Calculated properties

We ran rev-vdW-DF2 on SiHCl₃ on Si-terminated tetragonal WSi₂(112) with 8.0 preadsorbed Cl atoms per nm² (1.24 nm² cell) (remark: the surface itself rearranges; the layer rearranges into a lower form than its reference; may include a further rebuilding of the surface) and found that its longest Cl-Si bond length within the adsorbate is 2.05 Å and its Si-H bond length within the adsorbate is 1.48 Å. We ran rev-vdW-DF2 on SiCl4 adsorbed on Si-terminated Mo3Si(110) precovered with 8.9 C per nm² (1.35 nm² cell) (remark: the surface itself rearranges; may include a further rebuilding of the surface) and found that its longest Cl-Si bond length within the adsorbate is 2.04 Å.